Computed values

Calculations on tetragonal Sc2RuCo(110) surface (P4/mmm, No. 123) (film 4.4 angstroms in thickness) with r²SCAN yield a mean NN distance of 2.518 Å, a height difference between the highest and lowest nuclei in the film of 2.528 Å and a separation of the closest pair of atoms of 2.471 Å.
Calculations on Al_{Mg} in tetragonal MgRh4Zn2In (P4/mmm, No. 123) (substitution level 1/4) with GGA-PBEsol yield a D(E) averaged from about 0.4 eV below to about 0.4 eV above EF of 0.513 states/eV per atom.
With r²SCAN, we obtain for Sb substituting for Ge (5-fold site) in Ca2Ir4ZnGe3 (C222) (1 in 9) an a-axis length of 5.929 Å, a lattice constant b of 5.926 Å, a lattice constant c of 10.31 Å, an avg. dopant–NN distance (5 neighbors) of 2.579 Å and a change in cell volume per atom of 1.571 %.
With GGA-PBEsol, we obtain for YSc3Al2N6 (Cm) a θD^el of 805.3 K.
With GGA-PBEsol, we obtain for tetragonal Mg2Sn5 (P4/mbm, No. 127) an average volume per atom of 25 Å3/atom.
With r2SCAN+SOC, we obtain for tetragonal ScW(101) surface (P4/nmm, No. 129) (film 11.8 angstroms in thickness) (remark: doubtful: it includes the strain energy of another functional's geometry) a surface energy σ of 2.1 J m-2.
Calculations on orthorhombic CaPd2Sn(100) surface (Pna2_1, No. 33) (film 3.7 angstroms in thickness) with MACE-MPA-0 (machine-learned potential) yield a surface energy σ of 0.9 J m-2.
Calculations on a neutral Sr-on-In antisite (14-fold site) in SrIn5 (P6/mmm) (36-atom cell, Sr-rich) with r2SCAN+rVV10 (remark: doubtful) yield a formation energy E_f of -1.7 eV.
Calculations on Pb2Cd6Se4TeS3 (Fmm2) with WC yield a me* of 0.22 mₑ.
Calculations on V4Cr3Mo2 (Cm) with vdW-DF2 yield an average volume per atom of 14 Å3/atom.
With r²SCAN, we obtain for Pb_{Al} in CsCl-type PdAl (substitution level 1/16) an a-axis length of 3.080 Å, an avg. dopant–NN distance (8 neighbors) of 2.808 Å and a change in cell volume per atom of 2.752 %.
Calculations on a two-dimensional (2D) nanosheet of rhombohedral SiSb2Te4 (R-3m, No. 166) (N = 2 layers) with HSE06 yield a VBM depth below vacuum of 4.7 eV.
Calculations on Y substituting for Zr in Zr2PdNi3In2 (P-4m2) (1 in 8) with HSE06 yield a substitution energy E_sub of -0.1 eV.
Calculations on monoclinic Co4Ni(100) surface (C2/m, No. 12) (film 3.5 angstroms in thickness) with rev-vdW-DF2+SOC yield a work function φ of 4.8 eV.
With HSE06, we obtain for Ga_{Ge} (site 2 of 2) in tetragonal CdZnGe2As4 (I-4, No. 82) (substitution level 1/8) (remark: doubtful: it includes the strain energy of another functional's geometry) a substitution energy E_sub of 0.1 eV.
With r2SCAN+D3(BJ)-ATM, we obtain for ullmannite-type IrBiSe(001) surface (film 9.4 angstroms in thickness) a VBM depth below vacuum of 4.7 eV.
Calculations on Ta4Co5 (I4/mmm) with SevenNet-0 (machine-learned potential) yield a frequency of the lowest Γ-point optical mode (negative values denote imaginary frequencies) of 59.87 cm⁻¹.
With r²SCAN, we obtain for neutral v_{Zn} (site 2 of 5) in trigonal Mg2CdZn5O8 (P3m1, No. 156) (periodic cell with 64 atoms) a mean outward displacement of first-shell atoms from the defect site of 0.182 Å and a max. displacement of host atoms of 0.193 Å.
Calculations on tetragonal LaIrPdGa2(100) surface (P4/nmm, No. 129) (film 8.5 angstroms in thickness) with r²SCAN yield a surface energy σ of 1.2 J m-2.
With SOGGA11, we obtain for neutral Hf_{Sb} in trigonal HfZrSbAs (P-3m1, No. 164) (32-atom supercell, referenced to the pure elements) (remark: doubtful: it includes the strain energy of another functional's geometry) a formation energy E_f of 4.8 eV.
Calculations on tetragonal In3Al2Sb5(100) surface (I-4m2, No. 119) (film 4.5 angstroms in thickness) with HSE12s yield a theoretical minimum vertical band gap of 1.526 eV.
Calculations on monoclinic TiAl5(100) surface (C2/m, No. 12) (film 11.7 angstroms in thickness) with HSE06 yield a D(E) averaged from about 0.2 eV below to about 0.2 eV above EF of 0.471 states/eV per atom.
With vdW-DF-C09, we obtain for the (001) surface of HfCoGe (Pnma) (14.2 Å film) (remark: doubtful: it includes the strain energy of another functional's geometry) a surface energy σ of 3.0 J m-2.
Calculations on Be_{Ge} in alpha-PbO2-type GeO2 (substitution level 1/16) with r2SCAN+D3(BJ)-ATM yield a total spin magnetic moment of the cell of 2 μ_B and a maximum local spin moment of 0.449 μ_B.
With SevenNet-0 (machine-learned potential), we obtain for monoclinic MgCr5Te3Se5 (Cm, No. 8) a VRH shear modulus G of 25.53 GPa, a Young's modulus E in the Hill approximation of 66.94 GPa, an ω_max(Γ) of the simulation cell of 299.1 cm⁻¹, an isotropic Poisson ratio (VRH) of 0.311, a speed of sound (longitudinal, polycrystalline) of 4.089 km/s and an aggregate shear-wave velocity VS of 2.142 km/s.
Calculations on orthorhombic Ga3AlBAs5(100) surface (Imm2, No. 44) (film 7.7 angstroms in thickness) with PBEsol+D3(BJ) yield an E_vac − E_CBM of 4.4 eV.
With HSE06, we obtain for orthorhombic Ca2MgO3 (Immm, No. 71) a theoretical minimum vertical band gap of 5.853 eV.
With GAM, we obtain for MgSc2Ni (P4/mmm) a D(E) averaged from about 0.4 eV below to about 0.4 eV above EF of 0.899 states/eV per atom.
Calculations on neutral v_{Al} (next to 6 Al, 3 Cu, 2 Ni and 3 Pt) in trigonal PtNiCuAl3 (P3m1, No. 156) (periodic cell with 36 atoms) with r2SCAN-L yield a D(E) averaged from about 0.4 eV below to about 0.4 eV above EF of 0.256 states/eV per atom.
Calculations on tetragonal BaAu2SnSb (I-4m2, No. 119) with PET-OMAD-S (machine-learned potential) yield an elastic stiffness c44 of 24.48 GPa, an isotropic Poisson ratio (VRH) of 0.358, a speed of sound (longitudinal, polycrystalline) of 3.103 km/s, an aggregate shear-wave velocity VS of 1.458 km/s and a θD^el of 165.1 K.
Calculations on Cd_{Cu} in cubic RhNiCuZn (F-43m, No. 216) (substitution level 1/8) with PBEsol+DMFT yield a largest persistent d-electron local moment in the paramagnet of 0.322 μ_B and a maximum short-time (τ = 0) d-shell moment of 1.079 μ_B.
With HSE06, we obtain for neutral v_{N} (site 3 of 4) in trigonal TaMo4CN4 (P3m1, No. 156) (periodic cell with 40 atoms) a D(E) averaged from about 0.4 eV below to about 0.4 eV above EF of 0.287 states/eV per atom.